Simulation summary

Compound & Symmetry & System & Functional & Remark & Result \\
\hline
CsSnSe3 & P-1, no. 2 & Br substituting for Se, 2i position, fractional coordinates 0.34, 0.21, 0.95 & r²SCAN+rVV10 with HSE06 band edges & - & unpaired electrons (charge +1) 0.00; unpaired electrons (charge 0) 1; unpaired electrons (charge -1) 0.00 \\
wurtzite beryllium telluride & - & interstitial Cu & r²SCAN with HSE06 band edges & - & unpaired electrons (charge +1) 0.00; unpaired electrons (charge 0) 1; unpaired electrons (charge -1) 0.00 \\
Mg4TiN4 & P-1, no. 2 & Mg interstitial & r²SCAN with HSE06 band edges & further charges may be stable & unpaired electrons (charge +2) 0.00; unpaired electrons (charge +1) 1; unpaired electrons (charge 0) 0.00 \\
BiSiSe3 & R-3, no. 148 & vacancy on the Se sublattice & r²SCAN+rVV10 with HSE06 band edges & further charges may be stable & unpaired electrons (charge +2) 0.00; unpaired electrons (charge +1) 1; unpaired electrons (charge 0) 0.00; unpaired electrons (charge -2) 0.00 \\